First-principles data

Ce1 Hf2 O6 (space group P-31m) by r²SCAN => compression modulus 170 GPa
Al1 Ba2 K1 Te4 (space group Pnma) by r2SCAN+rVV10 => compression modulus 26 GPa
Ga1 Nb1 Si1 (space group Cmcm) by r²SCAN => compression modulus 159 GPa
huntite-type YGa3(BO3)4 (space group R32) by r2SCAN+rVV10 => compression modulus 201 GPa
B4 Fe1 Mn1 Ni2 (space group Pmm2) by r²SCAN => compression modulus 250 GPa
Mo1 Tc7 Zr4 (space group P-3m1) by PBEsol => compression modulus 229 GPa
Ga5As5H5IBr4 (space group Cm) by r2SCAN+rVV10 => compression modulus 27 GPa
Ni1 Sc1 Zn1 (space group Cmcm) by r²SCAN => compression modulus 115 GPa
Ag2InAlTe4 (space group I-4) by r²SCAN => compression modulus 44 GPa
Br1 I1 Pd1 (space group I-4) by r²SCAN => compression modulus 17 GPa
Ag2 Cd1 Si1 Te4 (space group I-4) by r²SCAN => compression modulus 44 GPa
In1 Sn1 Te2 (space group R-3m) by r2SCAN+rVV10 => compression modulus 48 GPa
Cu9 Ga4 Li2 Ni1 S16 (space group I-42m) by r²SCAN => compression modulus 76 GPa
CoGe2 (space group Cmce) by r²SCAN => compression modulus 145 GPa
Sc3S4 (space group Cmmm) by PBEsol => compression modulus 79 GPa
KAl2SnBi3 (space group R3m) by r²SCAN => compression modulus 29 GPa
Mg1 S2 V1 (space group R-3m) by r2SCAN+rVV10 => compression modulus 89 GPa
Au4 Ca3 (space group R-3) by r²SCAN => compression modulus 58 GPa
O18 Sn5 Ti4 (space group P321) by r²SCAN => compression modulus 211 GPa
Al1 As2 Mg1 Na1 (space group P2/m) by r²SCAN => compression modulus 41 GPa
F3 In1 O1 Zn1 (space group Amm2) by r2SCAN+rVV10 => compression modulus 126 GPa
barium orthogermanate (Ba2GeO4) (space group P2_1/c) by r²SCAN => compression modulus 70 GPa
Co2 Cu3 O6 Sc1 (space group P6_3/mcm) by r2SCAN+U => compression modulus 176 GPa
reidite-type hafnium silicate by r²SCAN => compression modulus 257 GPa